Calculated properties

lithium diffusion via the O–Si⁴⁺–O path around site 30 (∠Si–O–Si = 153° and 157°) in Si(001)/SiO2 interface model B with a net charge of +1 / r2SCAN (VASP, relaxed) / energy after the jump minus energy before: -0.128 eV / activation energy for migration: 0.296 eV
Si hopping along Si⁰-Si¹⁺-O at a Si(110)/SiO2 interface, model D (entry 50: Si-Si 2.33 Å, Si-O-Si 149°) / PET-MAD (a learned potential) / energy after the jump minus energy before: -2.54 eV / activation energy for migration: 0.00232 eV
Si(001)/SiO2 interface (model A, +4.5% strain) with C hopping along the O–Si⁴⁺–O segment around site 31 (Si–O–Si bond angles: 161°, 148°) / HSE06 hybrid DFT / energy after the jump minus energy before: -0.444 eV / activation energy for migration: 2.26 eV
S migration along Si³⁺–O–Si⁴⁺ in model C of the Si(110)/SiO2 interface (across site 1, Si–O–Si bond angle 123°) under a strain of -0.1% / PET-MAD (a learned potential) / energy after the jump minus energy before: -0.0541 eV / activation energy for migration: 0.793 eV